First-principles data

Formula & Case & Method & ECN of Ga & Average bond length of Ga [angstrom] & ECN of Ca & Average bond length of Ca [angstrom] & ECN of Si & Average bond length of Si [angstrom] \\
\hline
wurtzite GaN with 16.7% Ca and 16.7% Si on the cation sublattice & (0001)-oriented film at +2% biaxial strain, single Ga$_{32}$Ca$_8$Si$_8$N$_{48}$ special quasirandom structure & r2SCAN+rVV10 & 3.8 & 1.960 & 4.1 & 2.284 & 3.8 & 1.786 \\